DFT results

## trigonal C4Nb7Mo [P3m1, no. 156]
PET-MAD-S 1.6 (machine-learned potential) results
polycrystalline transverse sound velocity: 2.981 km/s
θD from the mean sound velocity: 414.5 K

## tetragonal NaMg4SbBi2 [P4/mmm, no. 123]
SevenNet-l3i5 (machine-learned potential) results
mean atomic volume: 31 Å3/atom

## orthorhombic CuMo5 [Cmmm, no. 65], in the unit cell of TiMo5
EAM (force field) results
remark: without LO-TO splitting
top zone-centre optical mode: 265 1/cm

## perovskite lanthanum yttrium oxide, (001) biaxial strain, ε = +2.4%
DFT (r2SCAN) results
mean atomic volume: 16 Å3/atom